When Ca2Cu3P4 (space group Ibam) is calculated with DFT-r2SCAN, the mean interband ε2 from 800 to 2500 nm is 6.0. When Zr3RuIr2Ga3 (space group P-62m) is calculated with DFT-r2SCAN, the mean interband ε2 from 800 to 2500 nm is 34. When NbCuGa (space group P21/m) is calculated with DFT-r2SCAN, the mean interband ε2 from 800 to 2500 nm is 33. We ran DFT-r2SCAN on ZrSi2 (zirconium disilicide) (space group Pnma) and found that its mean interband ε2 from 800 to 2500 nm is 39. We ran DFT-r2SCAN on W2RuB2 (space group P4/mnc) and found that its mean interband ε2 from 800 to 2500 nm is 58. We ran DFT-r2SCAN on WNi2Ir (space group Pmmn) and found that its mean interband ε2 from 800 to 2500 nm is 45. When Ta4CoSi (space group P4/mcc) is calculated with DFT-r2SCAN, the mean interband ε2 from 800 to 2500 nm is 39. We ran DFT-r2SCAN on SmNiSi3 (space group Cmmm) and found that its mean interband ε2 from 800 to 2500 nm is 22. When LaAu4Al8Si (space group I4/mmm) is calculated with DFT-r2SCAN, the mean interband ε2 from 800 to 2500 nm is 30. We ran DFT-r2SCAN on Ho4Co3Ga16 (space group P4/mmm) and found that its mean interband ε2 from 800 to 2500 nm is 36. We ran DFT-r2SCAN on LaNi5P3 (space group Cmcm) and found that its mean interband ε2 from 800 to 2500 nm is 34. We ran DFT-r2SCAN on Zr2AlC (space group R-3m) and found that its mean interband ε2 from 800 to 2500 nm is 23. When Ca2Ga3Ge (space group Cm) is calculated with DFT-r2SCAN, the mean interband ε2 from 800 to 2500 nm is 30. We ran r2SCAN+rVV10 on Y8BTe4Se3 (space group R-3m) and found that its mean interband ε2 from 800 to 2500 nm is 16. When Sr3Pt2Bi3 (space group Cmcm) is calculated with r2SCAN+rVV10, the mean interband ε2 from 800 to 2500 nm is 16. We ran DFT-r2SCAN on YTi2Co3 (space group P4/mmm) and found that its mean interband ε2 from 800 to 2500 nm is 22. We ran DFT-r2SCAN on RhBiSb (space group P2_1/c) and found that its mean interband ε2 from 800 to 2500 nm is 35. We ran DFT-r2SCAN on Ti2MnFe3 (space group P6_3/mmc) and found that its mean interband ε2 from 800 to 2500 nm is 47. We ran DFT-r2SCAN on Nb2AuAl3 (space group P63/mmc) and found that its mean interband ε2 from 800 to 2500 nm is 37. We ran DFT-r2SCAN on Sc4MgC2Sb (space group P-6m2) and found that its mean interband ε2 from 800 to 2500 nm is 38. We ran DFT-r2SCAN on CaPd5Sn3 (space group Cmcm) and found that its mean interband ε2 from 800 to 2500 nm is 42. We ran r2SCAN+rVV10 on Y4SiTe2S (space group P2/m) and found that its mean interband ε2 from 800 to 2500 nm is 6.8. We ran DFT-r2SCAN on MgZr2Ru5B2 (space group P4/mbm) and found that its mean interband ε2 from 800 to 2500 nm is 42. When Y4Ir3Ga16 (space group P4/mmm) is calculated with DFT-r2SCAN, the mean interband ε2 from 800 to 2500 nm is 27.